Computed values

## AlOs [Pm3̄m, no. 221], Ar at a vacancy trap on the Os sublattice, Ar coordinated by 8 Al and 6 Os
DFT (r2SCAN) results
shortest Ar-Al distance: 2.77 Å
shortest Ar-Os distance: 3.06 Å
distance of Ar from the nearest ideal Os site (a vacated one): 0.00 Å

## AuAl₂ (gold dialuminide) [Fm3̄m, no. 225], Ar at an interstitial site (Arᵢ), Ar at its preferred site, with 8 Al and 6 Au in its coordination shell
DFT (r2SCAN) results
shortest Ar-Al distance: 2.77 Å
shortest Ar-Au distance: 3.07 Å
distance of Ar from the nearest ideal Al site: 2.60 Å

## Al₃Ru₂ [I4/mmm, no. 139], interstitial Ar diffusion, at the top of the highest barrier on the 3D diffusion pathway, 4 Al and 2 Ru neighboring Ar
DFT (r2SCAN) results
shortest Ar-Al distance: 2.06 Å
shortest Ar-Ru distance: 2.45 Å
distance of Ar from the nearest ideal Al site: 1.38 Å
length of Ar's hop: 2.40 Å